DFT results

silver dicyanamide in #62, under uniaxial strain of -3% in the [001] direction
functional: hybrid DFT (HSE06)
theoretical E_g (direct): 5.214 eV

B4CoFe4Ni in #12
functional: DFT (r2SCAN)
ρ: 7.201 g cm⁻³
average nearest-neighbour interatomic distance: 1.984 Å
lattice parameter along the a axis: 5.799 Å
b-axis length: 5.823 Å
c-axis length: 5.443 Å
β angle of the conventional unit cell: 105.4 deg